Computed values

Within DFT (PBE), SrHgPbSe3 (P-6) is found to have a direction-averaged hole mass m<sub>h</sub> (harmonic mean) of 0.670 m0.

willemite-II Si<sub>3</sub>N<sub>4</sub> (-3% (110) biaxial strain) was studied in GLLB-SC (remark: doubtful), where its direction-averaged hole mass m<sub>h</sub> (harmonic mean) equals 1.234 m0.